monoclinic In<sub>8</sub>Bi<sub>3</sub> [C2/m]; r²SCAN+rVV10; shear modulus 6.0 GPa; Young's modulus 17.3 GPa; Poisson ratio 0.43; density 8.38 g/cm³; hydrostatic bulk modulus 41.8 GPa; universal anisotropy index 2.9
Ca2NiRhGe2 [P-4m2]; DFT (r2SCAN); mean Bader basin volume (Ca) 14.8 Å³; mean Bader basin volume (Ni) 14.6 Å³; mean Bader basin volume (Rh) 19.7 Å³; mean Bader basin volume (Ge) 27.1 Å³
orthorhombic Cu<sub>4</sub>ZnSi [Cmcm]; DFT (r2SCAN); mean Bader basin volume (Cu) 12.0 Å³; mean Bader basin volume (Zn) 14.8 Å³; mean Bader basin volume (Si) 13.8 Å³
hexagonal SrFe<sub>3</sub>Si<sub>2</sub> [P6<sub>3</sub>/mmc]; DFT (r2SCAN); interband ε2 (0.5 eV) 41; interband ε2 (0.75 eV) 20; interband ε2 (1 eV) 17; interband ε2 (1.25 eV) 18; interband ε2 (1.5 eV) 19; interband ε2 (2 eV) 10